First-principles data

Calculations on the transition state of the gas-phase protolysis Si(CH3)3(N(CH3)2) + CH3OH → Si(CH3)3(OCH3) + HN(CH3)2 (singlet path) with ωB97X-D3(BJ) yield a length of the developing hydrogen–nitrogen bond of 1.16 Å and a Mayer's bond order for the nascent hydrogen-nitrogen bond of 0.60.
With PBE0-D3(BJ), we obtain for the gas-phase reaction AsBr2 → AsBr + Br an As-Br bond distance to the departing ligand in the reactant complex of 2.313 Å, a total Mayer-Wiberg bond order to the leaving ligand of 1.07, an inverse compliance constant of the breaking bond of 203 N/m, a QTAIM charge of the leaving ligand in the reactant of -0.36 e and an electronic bond dissociation energy without fragment relaxation of 274 kJ/mol.
Calculations on MoCl5 adsorbed on amorphous Al$_2$O$_3$ with 7.2×10¹⁴ OH/cm² (cell footprint 1.11 nm², gas pressure set to 10 Pa) with transition-state theory on r2SCAN+rVV10 (remark: not checked against measurements; includes a rearrangement of the surface; one patch of a glass that a learned potential made; the reference surface relaxed to a lower form; the slab has a lower form) yield a common logarithm of the fraction of sites occupied by the intact molecule at equilibrium at 250 °C, disregarding reactions of 0.0.
With scalar-relativistic ωB97M-V, we obtain for an isolated pair of neutral K and La atoms (lowest electronic state found, relative to the separate atoms) (remark: not checked against measurements) an interaction energy ΔE$_{int}$ at 0.25 Å of 10889.9 eV, an interaction energy ΔE$_{int}$ at 0.3 Å of 7019.0 eV, an interaction energy ΔE$_{int}$ at 0.35 Å of 4735.0 eV, an interaction energy ΔE$_{int}$ at 0.4 Å of 3333.3 eV, an interaction energy ΔE$_{int}$ at 0.45 Å of 2431.6 eV and an interaction energy ΔE$_{int}$ at 0.5 Å of 1810.0 eV.